Computed values

Q: What does rev-vdW-DF2//r2SCAN+rVV10 give for the reaction [C2H3O2]* + Ru(EtCp)(NC4H4) → EtCp* + [C2H3O2]Ru(NC4H4) (Ru(EtCp)(NC4H4) = (ethylcyclopentadienyl)(pyrrolyl)ruthenium) at a full inhibitor layer of acetic acid (bound by AcOH + OH* → C2H3O2* + H2O; 0.7 per nm²) on methylated a-SiO2 (SiOCH model) with 2.8 Si-CH3 and 1.4 OH per nm² (supercell area of 1.45 nm²) (remark: not checked against measurements; one patch of a glass that a learned potential made; the slab may have a lower form)?
A: The reaction energy including product desorption, relative to the separated reactants is 2.73 eV.

Q: What does HSE06-D3(BJ)//r2SCAN+rVV10 give for the reaction Si2H6 → SiH2(SiH3)* + H* on bare (100)-oriented Si surface reconstructed into a p(2×2) pattern of tilted dimers (supercell area of 1.18 nm²) (remark: not checked against measurements)?
A: The ΔE_rxn (separated reactants → adsorbed products) is -2.32 eV.

Q: What does rev-vdW-DF2//r2SCAN+rVV10 give for the etch step *OH + *OH → *O + H2O(g) (H2O forming from OH and a neighbouring OH; once the site has reacted with 2 HBr) on adsorbate-free (0001) surface of alpha-phase Al2O3 (in-plane cell area of 1.37 nm²) (remark: not checked against measurements; the initial surface may have a lower form)?
A: The reaction energy (products separated) is 2.58 eV.

Task: estimate the r2SCAN+rVV10 result for the reaction Si-O + H2 → Si-H + H-O of one molecule with one Si-O bond in borophosphosilicate glass (Si28B6P4O75, B:P:Si = 3:2:14) (single 1.6 Å bond picked for low TS energy, attacked Si 4-fold coordinated by O, leaving O 2-fold coordinated by Si, bond angle at that O 149°) (remark: this method missed its lab check on reaction energies; the glass is a bond-switching model).
Answer: reaction energy relative to the gas-phase molecule and the pristine glass (negative = exothermic) 0.93 eV

Q: What does optB88-vdW//r2SCAN+rVV10 give for the reaction MoCl5 → MoCl4* + Cl* on amorphous HfO2 surface bearing 6.7 OH groups per nm² (supercell area of 1.19 nm²) (remark: not checked against measurements; one patch of a glass that a learned potential made; other bonds change too)?
A: The ΔE_rxn (separated reactants → adsorbed products) is -3.34 eV.

Q: What does optB88-vdW//rev-vdW-DF2 give for the reaction Al(Me-amd)(CH3)2* → Al(Me-amd)(CH3)* + CH3* on Cu(111) (Me-amd: N,N'-dimethylacetamidinate) (remark: this method puts whole depositions too far uphill)?
A: The reaction energy with each species adsorbed separately is -0.01 eV.

Q: What does RPBE//rev-vdW-DF2 give for the reaction CH3F* → CH3* + F* on Si-terminated CoSi2(111) (remark: not checked against measurements)?
A: The reaction energy with each species adsorbed separately is -1.65 eV.

Task: estimate the HSE06-D3(BJ)//r2SCAN+rVV10 result for the reaction N-H* + HfCl4 → N-HfCl3* + HCl at a full inhibitor layer of hexafluoroacetylacetone (enol) (bound by Hhfac + NH2* → C5HO2F6* + NH3; 1.7 per nm²), less one molecule per cell, on a-Si3N4 with 4.3 NH2/nm² and 4.3 NH/nm² (supercell area of 1.16 nm²) (remark: not checked against measurements; its edge-sharing tetrahedra may be unusually reactive; one patch of a glass that a learned potential made; the slab has a lower form).
Answer: reaction energy including product desorption, relative to the separated reactants -0.47 eV

Q: What does HSE06-D3(BJ)//r2SCAN+rVV10 give for the ligand transfer F* + SiBr4 → Br* + SiFBr3, which hands Br to the added Al atom (originally bonded to 5 F) on AlF3/α-AlF3(01-12) with one AlF3 unit added (cell area 1.92 nm²) (remark: not checked against measurements; the product has a lower form)?
A: The reaction energy at infinite separation of both reactants and products is 0.17 eV and the product desorption energy is 0.64 eV.

Q: What does optB88-vdW//rev-vdW-DF2 give for BH2OC(CF3)(CHC(CF3)(O))* → BHOC(CF3)(CHC(CF3)(O))* + H* on Ir(111) (remark: not checked against measurements; a bond is so stretched that an adsorbate may be little more than its pieces)?
A: The reaction energy with each species adsorbed separately is -0.56 eV.

Q: What does r2SCAN+rVV10 give for the reaction Ge-O + HF → Ge-F + H-O of one molecule with one Ge-O bond in GeO2 in the amorphous state (single 1.76 Å bond picked for low TS energy, attacked Ge 4-fold coordinated by O, leaving O 2-fold coordinated by Ge, bond angle at that O 110°) (remark: this method missed its lab check on reaction energies; a learned potential made the glass; the attacked bond doesn't fully break)?
A: The reaction energy relative to the gas-phase molecule and the pristine glass (negative = exothermic) is -0.68 eV.

Task: estimate the r2SCAN+rVV10//rev-vdW-DF2 result for HI_ads → H_ads + I_ads on CoAl(110), Al/Co-terminated (remark: not checked against measurements; the slab's lower magnetic state isn't used).
Answer: reaction energy with each species adsorbed separately -2.48 eV